Task: estimate the rev-vdW-DF2 result for the Ta(HBr)(NH)Br adsorbate on an ε-TaN(10-11) slab with N termination.
Answer: nearest surface N distance from adsorbate Ta 2.10 angstrom, shortest adsorbate-surface Ta-Ta bond length 2.73 angstrom, nearest surface Ta distance from adsorbate Br 2.74 angstrom, nearest surface Ta distance from adsorbate N 2.16 angstrom, d_max(Ta-Br) within the adsorbate 2.68 angstrom and adsorbate Br–H bond length 1.51 angstrom